Q: What does PBEsol ΔSCF on HSE06 geometries give for an O atom (bonded to 1 Si at 1.63 Å and 1 Al at 1.69 Å with an angle of 124°; 4.7 Å from the defect's centre; 0.8 Å into the amorphous SiO2 from the interface) at interstitial H (charge -1; 2.2 Å into the amorphous Al2O3 from the interface) in a stack of amorphous Al2O3 on an amorphous SiO2 substrate (remark: atoms' shifts narrowly missed their lab check; one small model of the interface; includes a wider rearrangement of the stack; includes this model's interface dipole)?
A: The O 1s core-level shift with respect to the mean binding energy in the interior of a-Al2O3 without the defect is -0.35 eV, the O 1s initial-state shift with respect to the average binding energy in the interior of the amorphous Al2O3 without the defect is -0.68 eV and the final-state shift ΔEFS(O 1s) vs. the mean line inside a-Al2O3 without the defect is 0.33 eV.

Task: estimate the LAK ΔSCF on r²SCAN geometries result for an O atom (neighbours Ga at 1.84 Å (which has 4 O), Zn at 2.00 Å (4 O), Zn at 2.07 Å (3 O), Zn at 2.28 Å (4 O); 2.63 Å from the defect) at interstitial H (charge -1; as H on metal; nearest metals Zn at 1.7 Å, Zn at 1.7 Å, In at 3.2 Å, In at 3.2 Å and Zn at 3.5 Å) in amorphous indium gallium zinc oxide with an atomic ratio of In:Ga:Zn = 2:1:2 (remark: not checked against measurements; a learned potential made the glass; usually not the lowest form at this charge; without the cell's charged background, about 0.2 eV higher per unit of positive charge).
Answer: O 1s BE shift vs. mean O BE of the defect-free film -0.41 eV

Q: What does PBEsol ΔSCF on r²SCAN+rVV10 geometries give for an O atom (in C8H20HfO4; bonded to C and Hf; one of 3 alike) of reacted Hf(OEt)4 (split into C6H15HfO3 (on O) and C2H5O (on Si)) on amorphous SiO2 with 4.1 OH per nm² (coverage 0.34 per nm²) (remark: not checked against measurements; one small patch, and a learned potential made the glass; the surface is metastable, as it has a lower form; other products may be lower)?
A: The core-level O 1s binding-energy shift (relative to O bonded to C and Hf in gaseous Hf(OEt)4, a mean over 4 such atoms) is -0.33 eV.

Task: estimate the r²SCAN ΔSCF result for a random atom in amorphous indium zinc oxide with an atomic In:Zn ratio of 5:1 (in the absence of defects) (remark: not checked against measurements; a learned potential made the glass).
Answer: site-averaged oxygen 1s core-electron binding energy shift (ΔCEBE) for the 16 sites bonded to 3 indium and 1 zinc atoms, relative to the oxygen mean in the defect-free film 0.04 eV, mean O 1s core-level binding-energy shift over the 18 sites bonded to 4 In (relative to the O mean in the defect-free film) 0.14 eV, average Zn 2p binding energy shift of 14 sites with respect to the Zn average in the defect-free film 0.04 eV, minimum ΔEB(Zn 2p) over 14 sites, referenced to the mean for Zn in the defect-free film -0.31 eV, Zn 2p BE shift vs. the defect-free film's Zn mean (highest of 14 sites) 0.46 eV and 1-standard-deviation spread of the Zn 2p XPS chemical shift over 14 sites 0.21 eV

Task: estimate the r²SCAN ΔSCF result for an O atom (neighbours Ga at 1.88 Å (which has 5 O), In at 2.03 Å (4 O), In at 2.28 Å (6 O), In at 2.31 Å (6 O); 3.87 Å from the defect) at an O vacancy (charge +2; the missing O was bonded to 2 In and 1 Ga; nearest metals Ga at 2.0 Å, In at 2.0 Å, In at 2.5 Å, In at 3.4 Å and In at 3.4 Å) in amorphous indium gallium oxide with an atomic In:Ga ratio of 2:1 (remark: not checked against measurements; a learned potential made the glass; without the cell's charged background, about 0.2 eV higher per unit of positive charge).
Answer: O 1s BE shift vs. mean O BE of the defect-free film 0.55 eV

Task: estimate the PBEsol ΔSCF on r²SCAN+rVV10 geometries result for an O atom (bonded to C; O-C 1.16 Å; one of 3 alike) of intact adsorbed Ni(CO)4 on uncovered (111) face of copper (surface concentration Γ = 1.14 nm⁻²) (remark: not checked against measurements).
Answer: O 1s binding energy shift relative to O bonded to C in gas-phase Ni(CO)4 (work function of the adsorbate-free surface added) -3.49 eV

Q: What does r²SCAN ΔSCF on HSE06 geometries give for an O atom (bonded to 1 C at 1.49 Å and 2 Al at 1.75 to 2.17 Å; 2.1 Å from the defect's centre; 0.6 Å into the amorphous Al2O3 from the interface at the C face (000-1) of 4H-SiC) at an O vacancy (charge +2; 1.8 Å into the amorphous Al2O3 from the interface at the C face (000-1) of 4H-SiC) in a stack of Al2O3/4H-SiC(0001) stack (remark: atoms' shifts narrowly missed their lab check; one small model of the interface; includes a wider rearrangement of the stack; atoms move off their sites)?
A: The O 1s core-level shift with respect to the mean binding energy in the interior of a-Al2O3 without the defect is 0.88 eV.

Task: estimate the HSE06 ΔSCF on r²SCAN geometries result for an O atom (neighbours Ga at 1.83 Å (which has 4 O), Ga at 1.88 Å (4 O), In at 2.12 Å (5 O)) in amorphous In-Ga-Zn oxide (In:Ga:Zn = 2:3:1) (defect-free, quenched sample 7) (remark: not checked against measurements; a learned potential made the glass).
Answer: O 1s BE shift vs. mean O BE of the defect-free film 0.31 eV